{"formula": "PbSm₂O", "sg": "P4/nmm, #129", "xc": "DFT-r2SCAN", "density ρ [g/cm³]": 9.04, "energy relative to competing phases [meV/atom]": -6, "DOS(EF) [per eV per atom]": 0.23}
{"formula": "ZrNb5C4", "sg": "C2/m", "case": "(11-2) surface", "xc": "DFT-r2SCAN", "surface formation energy [J m⁻²]": 2.08}
{"formula": "CuLaLiGe₂(103) surface", "sg": "I4̄m2, #119", "xc": "RPBE", "E_ads(N) from RPBE [eV]": -0.38}
{"formula": "CaCr4C4", "sg": "I4/m", "xc": "revTPSS", "density ρ [g/cm³]": 5.15, "DOS(EF) [per eV per atom]": 0.55}
{"formula": "magnesium silicide", "sg": "Fm3̄m, #225", "xc": "DFT-HSE06", "valence band complexity factor Nv*K* from HSE06": 6.5, "HSE06 hole effective mass along the lightest direction [m₀]": 0.41, "largest eigenvalue of the HSE06 hole effective mass tensor [m₀]": 0.41, "HSE06 minimum direct VB1–VB2 splitting near the VBM [eV]": 0.00, "assured HSE06 complexity factor for holes": 6.5, "assured DOS mass md* for holes from HSE06 [m₀]": 1.43}
{"formula": "defect chalcopyrite cadmium thioaluminate(211) surface", "sg": "I4̄, #82", "xc": "DFT-r2SCAN", "surface formation energy [J m⁻²]": 0.68}
{"formula": "Ca3CoScO6", "sg": "R-3c", "case": "(05-54) surface, no spin", "xc": "DFT-r2SCAN", "surface formation energy [J m⁻²]": 1.61}
{"formula": "InHg₂AgTe₄", "sg": "I4̄2m, #121", "xc": "the study of doping limits (r²SCAN+rVV10, against HSE06's band edges)", "CBM energy minus n-type Fermi-level pinning energy [eV]": -0.15, "p-type doping limit relative to the valence band maximum [eV]": 0.18, "lower of the n-type and p-type doping limits [eV]": -0.15}
{"formula": "α-tin selenide", "experiment": "band gap 0.9 eV (approximate)", "xc": "G0W0 with spin-orbit coupling", "theoretical E_gap [eV]": 1.28}
{"formula": "Cr₂PrLaO₆", "sg": "Pmc2₁, #26", "xc": "r²SCAN+rVV10", "remark": "4f moments left out", "highest magnetic moment on any atom [μB]": 2.32, "saturation magnetization [T]": 0.00, "E(lowest non-FM order) − E(FM) [meV per magnetic atom]": -76}
{"formula": "Y2Si2O7", "sg": "P21/m", "xc": "r²SCAN (on a learned potential's structures, which DFT didn't relax again where its forces were small, with any size correction from that potential's own relaxations)", "lowest energy barrier for long-range migration of interstitial Cu [eV]": 0.788}
{"formula": "LuNa₃F₆", "sg": "R3, #146", "xc": "DFT-r2SCAN", "net spin moment [μB/atom]": 0.00}